* TiWMnFe [F-43m]: r²SCAN magnitude of the Mn spin magnetic moment with spin-orbit coupling 0.24 μ_B, magnitude of the Fe spin magnetic moment with spin-orbit coupling 1.59 μ_B
* AmOF [No. 166]: r²SCAN magnitude of the Am spin magnetic moment with spin-orbit coupling 5.23 μ_B
* AmCd3P3 [P63/mmc]: r²SCAN magnitude of the Am spin magnetic moment with spin-orbit coupling 5.87 μ_B
* CmTeCl [No. 129]: r2SCAN+rVV10 absolute local spin moment on curium including SOC 6.64 μ_B, total m_s (with SOC) 6.84 μB per formula unit
* Cs2AgHgCl6 [No. 139]: r2SCAN+rVV10 magnitude of the Ag spin magnetic moment with spin-orbit coupling 0.28 μ_B
* PuOs2 [No. 227]: r²SCAN magnitude of the Pu spin magnetic moment with spin-orbit coupling 4.46 μ_B, magnitude of the Os spin magnetic moment with spin-orbit coupling 0.47 μ_B, total m_s (with SOC) 3.88 μB per formula unit
* MnRhPtIn [No. 119]: r²SCAN magnitude of the Mn spin magnetic moment with spin-orbit coupling 4.08 μ_B
* RbBeCrTe3 [No. 63]: r2SCAN+rVV10 magnitude of the Cr spin magnetic moment with spin-orbit coupling 3.28 μ_B, total m_s (with SOC) 3.07 μB per formula unit
* BaAgAmSe3 [No. 63]: r2SCAN+rVV10 magnitude of the Am spin magnetic moment with spin-orbit coupling 5.81 μ_B, total m_s (with SOC) 5.86 μB per formula unit
* Ti3Fe8Sn [No. 160]: r²SCAN magnitude of the Fe spin magnetic moment with spin-orbit coupling 2.56 μ_B, total m_s (with SOC) 15.28 μB per formula unit
* AcCoF6 [C2/m]: r2SCAN+U magnitude of the Co spin magnetic moment with spin-orbit coupling 3.12 μ_B
* CsKPuCl6 [Cc]: r2SCAN+U magnitude of the Pu spin magnetic moment with spin-orbit coupling 3.68 μ_B, total m_s (with SOC) 3.86 μB per formula unit